Calculated properties

At the optB86b-vdW on r2SCAN geometries level, Al migration by the vacancy mechanism in Ni2Al3 [P-3m1] (self-diffusion) (remark: not checked against measurements; activation energies built on it missed their lab check) shows an in-plane migration barrier, (001) plane of 0.56 eV and an upper bound on the barrier to 3D long-range migration, Em of 0.89 eV.
According to HSE06 on r2SCAN geometries, SiGe (F-43m) with S on 1.56% of the Si sites (3.7×10²⁰ cm⁻³) (ordered alloy, periodic array of neutral dopants, at the undoped r2SCAN lattice, site symmetry -43m, no spin-orbit coupling) (remark: not checked against measurements; another form is close in energy, and other methods may prefer it; its carriers are neither clearly free nor bound) has a CB velocity ratio (doped/undoped, corrected for zone folding, at the EF expected for 1 e⁻ per dopant) of 0.97, a Bloch character of the unfolded conduction band at the filling level for one electron per dopant atom of 82 %, a fraction of conduction-band weight on sulfur at the level one electron per dopant would fill to of 2.7 % and a contribution of the replaced host atom to the conduction band before doping, at the Fermi level for one electron per dopant of 0.7 %.
According to PBEsol on HSE06 geometries, Y on Ge's site in alpha-quartz GeO2 [P3121] (charge +1, spin 1, about C1 symmetry, nucleus: O with 1 Ge at 1.71 Å and 1 Y at 2.07 Å, 2.78 Å from the atom with the most spin) (remark: a lower, rearranged state exists; the ground state is unsure) has a ¹⁷O Fermi contact term of -11.9 MHz, a ¹⁷O dipolar hyperfine coupling T (A∥ = a_iso + 2T) of -11.1 MHz, an oxygen-17 quadrupole coupling constant (QCC) of -5.10 MHz and a N↑ − N↓ in the atom's Voronoi cell of 0.147 electrons.
At the RPBE level, Ti substituting for Mo at the tetragonal MoSi2(110)/N-terminated TiN(111) coincidence interface (interfacial solute density of one atom per 0.71 nm², 4:9 surface cells in coincidence at 0.1°, TiN side strained by 0.9% and 0.6%) (remark: the same calculation in r2SCAN missed its lab check; an idealized interface, with no sites tried inside the TiN; a lower, rearranged form isn't counted; the fracture surfaces are metastable) shows a Rice-Wang strengthening energy per solute atom (positive = strengthening, negative = embrittling), solute remaining on the MoSi2 surface of 0.82 eV.